PBEsol ΔSCF on r²SCAN+rVV10 geometries gives a C atom (in C4H10Al; bonded to 3 H and C; one of 2 alike) of reacted AlEt3 (split into C4H10Al (on O) and C2H5 (on Si)) on amorphous SiO2 after drying, with 1.4 free OH/nm² and exposed, strained Si centers (surface concentration Γ = 0.69 nm⁻²) (remark: its lab check passed, but had no case like this; one small patch, and a learned potential made the glass; the surface is metastable, as it has a lower form; other products may be lower) a core-level C 1s binding energy (from the vacuum level of the adsorbate-free surface, calibrated to one measured line) of 290.08 eV.